Calculated properties

We ran PET-OMat-S (machine-learned potential) on Rh₃Y₂Si in P6₃/mmc, #194 and found that its formation energy is -0.93 eV/atom.
When a (110) slab of ZnNi₄Sc₅ in P4/mmm, #123 (6.7 Å film) is calculated with DFT-PBEsol (remark: doubtful), the density of states within about 0.2 eV of the Fermi level is 0.782 states/eV per atom.
When a (110) slab of RuY₂Ca in P4/mmm, #123 (4.8 Å film) is calculated with r2SCAN+rVV10, the surface energy is 1.04 J/m2.
We ran PET-OMAD-S (machine-learned potential) on a (100) slab of Mo₂WNb in Immm, #71 (6.3 Å film) and found that its surface energy is 3.56 J/m2.